crystal & symmetry & system & method & DOS within ~0.4 eV of EF [states/eV per atom] \\
\hline
In2Y6CO & #225 & B incorporated on the O sublattice, on 1 of 4 sublattice sites & DFT (r2SCAN) & 0.356 \\
ordered HfS0.5Te1.5 & #12 & - & r²SCAN+rVV10 & 0.166 \\
Cu7Sn & Fm-3m & neutral Cu-on-Sn antisite, 32-atom cell & N12 & 0.273 \\
MgScIrPt & P4mm & - & DFT (r2SCAN) & 0.234 \\